Computed values

At the r2SCAN level, Ru7La2B8 in P42/m shows an electrons per atom (filled shells, La 5d) of 1.9, a band centre from the Fermi level (filled shells, La 5d) of -3.04 eV, an electrons per atom (filled shells, La 4f) of 0.2, a band centre from the Fermi level (filled shells, La 4f) of -2.04 eV, an electrons per atom (filled shells, Ru 4d) of 7.1 and a band centre from the Fermi level (filled shells, Ru 4d) of -3.31 eV.

According to r2SCAN+rVV10, BaAg2SiSe2S2 in C2 has an electrons per atom (filled shells, Ag 4d) of 9.8, a band centre from the valence band top (filled shells, Ag 4d) of -4.27 eV, an electrons per atom (filled shells, Ba 5p) of 6.0, a band centre from the valence band top (filled shells, Ba 5p) of -13.60 eV, an electrons per atom (filled shells, Si 3p) of 2.2 and an electrons per atom (filled shells, Se 4p) of 4.9.

According to r2SCAN, La6CoPtAu2 in P21/c has an electrons per atom (filled shells, La 5d) of 2.2, a band centre from the Fermi level (filled shells, La 5d) of -1.85 eV, an electrons per atom (filled shells, La 4f) of 0.2, a band centre from the Fermi level (filled shells, La 4f) of -1.86 eV, an electrons per atom (filled shells, Co 3d) of 7.9 and a band centre from the Fermi level (filled shells, Co 3d) of -1.85 eV.

According to r2SCAN, Sr2Ga2Al in C2/m has an electrons per atom (filled shells, Ga 4s) of 1.3, a band centre from the Fermi level (filled shells, Ga 4s) of -6.06 eV, an electrons per atom (filled shells, Ga 4p) of 2.7, a band centre from the Fermi level (filled shells, Ga 4p) of -1.64 eV, an electrons per atom (filled shells, Al 3p) of 2.6 and a band centre from the Fermi level (filled shells, Al 3p) of -2.08 eV.